Calculated properties

formula	space group	system	method	remark	result
α-Al2O3	R-3c, no. 167	Mg substituting for Al complexed with Mg substituting for Al, most stable geometry for each charge state	HSE06	the supercell may bias an open shell's anisotropy; not checked against measurements	ΔE^f (q = 0, hydrostatic, ΔV/V0 = -1.5%) 248 meV; ΔE^f (q = 0, hydrostatic, ΔV/V0 = +1.5%) -250 meV; strain-induced shift in formation energy under -2% in-plane biaxial strain on (001), charge state q = 0 468 meV; strain-induced shift in formation energy under +2% in-plane biaxial strain on (001), charge state q = 0 -569 meV; E_form(ε = -1%) − E_form(ε = 0), uniaxial σ ∥ [100], q = 0, lowest-energy orientation 54 meV; E_form(ε = +1%) − E_form(ε = 0), uniaxial σ ∥ [100], q = 0, lowest-energy orientation -115 meV
4H-CSi	-	Al substituting for Si complexed with Al substituting for Si, most stable geometry for each charge state	HSE06	the pair may not be bound; not checked against measurements	ΔE_form at ε_vol = -1.5% (hydrostatic), q = -2, EF at VBM 170 meV; ΔE_form at ε_vol = +1.5% (hydrostatic), q = -2, EF at VBM -169 meV; strain-induced shift in formation energy under -2% in-plane biaxial strain on (001), q = -2, EF = E_VBM 264 meV; strain-induced shift in formation energy under +2% in-plane biaxial strain on (001), q = -2, EF = E_VBM -617 meV; formation enthalpy change of the defect in charge state -2 with uniaxial loading along [100] to -1% strain, preferred orientation, Fermi energy at the valence-band edge -54 meV; formation enthalpy change of the defect in charge state -2 with uniaxial loading along [100] to +1% strain, preferred orientation, Fermi energy at the valence-band edge -161 meV